Relaxed structures from a DFT study of Ca on Ga's site next to In on Ga's site in Ga2O3 (C2/m); on the Ga site with 6 O at 1.94 to 2.07 Å

They can include metastable forms, forms that only their symmetry keeps from distorting, and reference structures, such as a clean host or a free molecule. Many lattices were held, and may come from another functional. Learned potentials proposed many of the starting structures, and made any amorphous part.

A supercell with the defect (1 Ca, 66 Ga, 1 In and 102 O atoms, charge -1), relaxed in r2SCAN:
170
Lattice="-3.3507 -4.5598 -11.2842 -1.3888 -12.1593 5.641 -10.8679 6.0797 -5.6454" pbc="T T T"
Ga -13.508 1.512 -15.265
O -13.022 -4.573 -13.504
O -13.059 -1.518 -13.496
O -13.039 1.517 -13.491
Ga -10.181 -3.05 -12.957
Ga -10.186 -0.013 -12.955
O -9.171 -4.56 -12.673
O -9.194 -1.534 -12.655
Ga -13.397 -6.086 -12.339
Ga -13.393 -3.052 -12.347
Ga -13.413 0 -12.331
O -11.504 -6.095 -11.655
O -11.519 -3.042 -11.661
O -5.378 -4.557 -11.643
O -11.523 -0.009 -11.649
O -13.57 -4.566 -10.95
O -13.564 -1.535 -10.954
O -13.56 -7.607 -10.943
O -7.429 -6.071 -10.941
O -7.444 -3.053 -10.92
Ga -11.707 -10.657 -10.255
Ga -11.695 -4.545 -10.265
Ga -11.686 -1.51 -10.258
Ga -11.673 -7.601 -10.229
Ga -5.548 -6.082 -10.227
Ga -5.53 -3.041 -10.248
Ga -11.687 1.522 -10.243
O -9.802 -4.531 -9.972
O -3.639 -6.083 -9.914
O -9.791 -1.509 -9.923
O -9.797 1.51 -9.904
O -9.756 -7.601 -9.828
Ga -8.777 -6.03 -9.652
Ga -8.783 -9.174 -9.649
Ga -8.792 -3.029 -9.625
Ga -8.78 0.002 -9.627
O -12.069 -12.169 -9.082
O -12.098 -9.15 -9.124
O -5.902 -7.603 -9.065
O -12.094 -6.052 -9.131
O -5.851 -4.545 -9.104
O -12.075 -3.021 -9.103
O -5.896 -1.537 -9.078
O -12.077 0.005 -9.093
O -12.055 3.043 -9.077
O -8.175 -9.405 -7.974
O -8.168 -5.806 -7.97
O -8.343 -2.959 -7.858
O -8.317 0.022 -7.851
O -8.326 -12.224 -7.832
Ga -5.434 -13.684 -7.303
Ga -5.447 -10.657 -7.307
Ga -11.672 -9.155 -7.339
Ga -5.387 -7.626 -7.295
Ga -11.681 -6.039 -7.34
Ga -5.452 -4.546 -7.323
Ga -11.602 -3.014 -7.325
Ga -5.441 -1.521 -7.304
Ga -11.599 0.016 -7.32
Ga -11.578 3.044 -7.307
O -10.83 -7.596 -7.085
O -10.626 -4.542 -7.064
O -4.434 -12.171 -7.019
O -10.602 -10.639 -7.039
O -4.409 -9.16 -7.042
O -4.451 -6.063 -7.01
O -4.437 -3.033 -7.019
O -10.603 -1.498 -7.03
O -10.591 1.522 -7.019
O -10.577 4.559 -7.02
Ca -8.693 -7.611 -6.801
Ga -8.672 -13.708 -6.667
Ga -8.669 -10.689 -6.679
Ga -8.7 -4.492 -6.713
Ga -2.549 -3.045 -6.676
Ga -8.691 -1.481 -6.685
Ga -8.68 1.528 -6.689
O -6.762 -13.706 -5.991
O -6.74 -10.717 -5.977
O -12.94 -9.147 -5.976
O -12.942 -6.048 -5.967
O -6.77 -4.419 -6.029
O -6.773 -1.476 -6.002
O -6.777 1.528 -5.999
O -6.602 -7.726 -5.925
O -8.831 -12.212 -5.279
O -8.93 -5.881 -5.279
O -2.698 -4.553 -5.296
O -8.847 -2.973 -5.301
O -2.704 -1.516 -5.277
O -8.842 0.02 -5.293
O -8.839 3.035 -5.291
O -8.805 -9.313 -5.22
Ga -6.917 -12.188 -4.595
Ga -6.917 -9.188 -4.591
Ga -13.063 -7.603 -4.603
In -6.935 -6.077 -4.562
Ga -6.933 -2.983 -4.613
Ga -6.941 0.024 -4.609
Ga -6.956 3.042 -4.599
O -5.007 -15.2 -4.271
O -5.002 -12.186 -4.253
O -11.151 -7.614 -4.278
O -11.211 -4.526 -4.252
O -5.014 -3.025 -4.253
O -11.165 -1.52 -4.28
O -5.034 0.015 -4.263
O -11.164 1.521 -4.28
O -4.995 -9.149 -4.21
O -4.884 -6.073 -4.196
Ga -4 -13.695 -3.968
Ga -4.006 -10.669 -3.963
Ga -10.152 -9.142 -3.983
Ga -3.978 -7.636 -3.957
Ga -10.22 -6.05 -3.987
Ga -10.164 -3.036 -3.991
Ga -4.032 -1.5 -3.971
Ga -10.177 -0.001 -3.983
Ga -10.166 3.035 -3.987
Ga -3.975 -4.519 -3.95
O -7.247 -10.701 -3.413
O -7.374 -7.756 -3.354
O -7.321 -4.39 -3.358
O -7.288 -1.48 -3.445
O -7.312 1.527 -3.442
O -3.538 -13.686 -2.189
O -3.543 -10.656 -2.181
O -9.729 -9.125 -2.197
O -3.54 -7.615 -2.173
O -9.702 -6.076 -2.219
O -3.531 -4.537 -2.176
O -9.705 -3.039 -2.215
O -3.547 -1.515 -2.203
O -3.562 1.508 -2.195
Ga -6.822 -1.516 -1.675
Ga -6.814 -10.651 -1.645
Ga -6.822 -7.628 -1.622
Ga -6.807 -4.525 -1.62
O -5.834 -6.08 -1.422
O -11.956 -4.565 -1.377
O -5.823 -12.172 -1.35
O -5.818 -9.137 -1.326
O -5.81 -3.012 -1.313
Ga -10.061 -7.598 -1.065
Ga -10.047 -4.556 -1.057
Ga -3.933 -12.168 -1.023
Ga -3.922 -9.126 -1.025
Ga -3.922 -6.079 -1.045
Ga -3.904 -3.026 -1.031
Ga -3.914 -0.006 -1.04
O -8.181 -7.61 -0.353
O -2.044 -6.073 -0.354
O -2.046 -9.108 -0.345
O -8.16 -4.556 -0.35
O -2.027 -3.03 -0.337
O -10.231 -6.095 0.333
O -4.092 -4.56 0.34
O -4.109 -10.625 0.376
O -4.104 -7.585 0.372
Ga -2.204 -7.603 1.044
Ga -2.232 -10.631 1.062
Ga -2.21 -4.565 1.058
O -6.456 -6.112 1.303
O -6.442 -9.115 1.386
Ga -5.438 -10.624 1.68
Ga -5.435 -7.599 1.685
O -2.558 -12.168 2.211
O -2.586 -9.111 2.216
O -2.513 -6.096 2.194
Ga -2.089 -12.16 3.981
